Within HSE06, a (11-20)-oriented surface of cesium copper antimonide (Cs$_5$CuSb$_2$) (R-3m) (d$_{slab}$ = 6.3 Å) is found to have an electron affinity (EA) of 1.17 eV.
A (10-11)-oriented surface of SrMg$_2$P$_2$O$_8$ (P-3) (d$_{slab}$ = 7.8 Å) was studied in r2SCAN, where its electron affinity (EA) equals 1.66 eV.